Computed values

rev-vdW-DF2 predicts that the reaction Ir(C2H4)2(Cp)* → Ir(cyclo[CCHCHCHCH])(C2H4)2* + H* on Ir(211) (remark: this method missed its lab check; the barrier may be far too high, as the path may not begin at the reactant's lowest pose; it probably has a faster way to split) has a transition-state energy relative to the gas-phase reactant of -3.82 eV.
rev-vdW-DF2 on r2SCAN+rVV10 geometries gives single Sr atom on freestanding h-BN monolayer with a 21.8° tilt grain boundary of pentagon-heptagon (5-7) pairs containing N-N bonds (remark: not checked against measurements) an out-of-plane diffusion barrier across the sheet from the top side, from the landing site of 4.38 eV and an E_b(bottom→top) through the sheet, referenced to the landing site of 5.19 eV.
a mean-field microkinetic model on rev-vdW-DF2 (worse than guessing on published processes) predicts that the Ti(N(CH3)2)4-then-SiH2Cl2 thermal ALD process for TiSi on Si-terminated TiSi(210) (axes b < c < a) (doses: 10 Pa for 2 s then 100 Pa for 10 s, with 5 s purges) (remark: this model missed its lab check; growth from the precursor alone may be false; the model has no sink for the precursor's carbon, so any that stays limits growth; some by-products' volatility is assumed; saturation is unsure, as dense layers rebuild the surface; self-limited growth, off the film's composition, with solid C favoured; growth that counts as self-limited may still rise with the dose) has a net Si gain per ALD cycle at a substrate temperature of 400 °C of 0.99 atoms/nm² and a net Ti gain per ALD cycle at a substrate temperature of 400 °C of 0.49 atoms/nm².
r2SCAN+rVV10 predicts that perovskite-phase BaTiO3 with La occupying 1 of the Ba sites and Al occupying 1 of the Ti sites in 8 formula units (one SQS realization, zero-stress geometry, s.g. R3m) (remark: not checked against measurements) has a fraction of O character at the top of the valence band of 0.99, a relative contribution of Ti orbitals to the CB edge of 0.91 and a relative contribution of O orbitals to the CB edge of 0.08.